First-principles data

When the band of the Si-O stretch of OH bonded to Si (mixed with the bend of OH bonded to Si; motion of the slab's own bonds; 5 modes per cell) at the reacting site after the step Ta-O-H* + HfCl4 → Ta-O-HfCl3* + HCl (earlier: TaCl5 binds at O-H and loses Cl as HCl, then H2O replaces the grafted group's Cl with OH, releasing HCl (four times)) on SiO₂(101) (α-cristobalite, 4.9 single silanols/nm²) (1.6 nm² cell) is calculated with r²SCAN+rVV10 (remark: not checked against measurements; the product may have lower forms), the infrared intensity per cell for polarization perpendicular to the surface is 230 km/mol.